compound, system, functional, remark, Ea for permeation (highest transition state on the easiest route through the glass vs. the free gas) [eV], "diffusion barrier (highest point on the lowest-barrier path through the glass, relative to the lowest-energy site) [eV]"
amorphous SiO2 of low density, "one CO2 molecule, at one cell's bottleneck, centred 2.91 Å from the nearest atom of the undisturbed glass, closest contact O to O 2.93 Å", r2SCAN on r2SCAN+rVV10 geometries, "not checked against measurements; the glass is a bond-switching model; one of the path's saddles is unconfirmed, so the barrier may be too low; the top is approximate, as no saddle converged", -0.08, 0.11